Crystal, System, Method, H-Cl bond distance (bond that forms during the reaction) [Å], Mayer bond order for the hydrogen–chlorine bond established in the course of the reaction
encounter complex in the gas-phase protolytic reaction of MoCl5 with CH3CH2OH yielding Mo(CH3CH2O)Cl4 and HCl, doublet spin state, ωB97X-D3(BJ), 2.51, 0.02
encounter complex in the gas-phase protolytic reaction of ZrCl4 with CH3CH2OH yielding Zr(CH3CH2O)Cl3 and HCl, 2S+1 = 1, ωB97X-D3(BJ), 2.66, 0.00